Crystal; Space group; Method; Reflection dip wavelength λ_dip [nm]; Reflectance at the dip [%]
Ti₂Pd₃Cu₂; #12; r2SCAN meta-GGA; 460; 52
La₃Al₄Ge₄; #12; r2SCAN meta-GGA; 500; 48
ScPd₆Sn; #123; r2SCAN meta-GGA; 580; 56
CaZn₂Al₅; #71; r2SCAN meta-GGA; 720; 63
TiRhIrZn; #216; r2SCAN meta-GGA; 550; 44
WCo2Pt; I-4m2; r2SCAN meta-GGA; 610; 55
Sc₂Pd₂Au; #15; r2SCAN meta-GGA; 480; 41
Ni2Te3Se; C2/m; r2SCAN+rVV10; 390; 46
Ti₂VW; #216; r2SCAN meta-GGA; 390; 48
NbRhIn; #194; r2SCAN meta-GGA; 670; 59
CaPdZnAl; #160; r2SCAN meta-GGA; 480; 45
Y₂Sc₂Si₂O; #139; r2SCAN meta-GGA; 400; 35
Zr₅Si₃Sb; #193; r2SCAN meta-GGA; 480; 44
TiTa6Nb5; Immm; r2SCAN meta-GGA; 540; 44
Ca₂AuSn; #38; r2SCAN meta-GGA; 510; 42
LaTe; P63/mmc; r2SCAN+rVV10; 600; 15
BaNiPdSb₂; #119; r2SCAN meta-GGA; 400; 29
Mg3TaRh4; R-3m; r2SCAN meta-GGA; 390; 46
HfNiZn; #189; r2SCAN meta-GGA; 740; 45
TaAlGe; #43; r2SCAN meta-GGA; 390; 42
NiHg; #221; r2SCAN meta-GGA; 540; 32
Nd₃Cu₄Sn₄; #71; r2SCAN meta-GGA; 630; 47
Dy₅Ge₃C; #193; r2SCAN meta-GGA; 660; 40
Fe₃Al₂Ge; #194; r2SCAN meta-GGA; 650; 49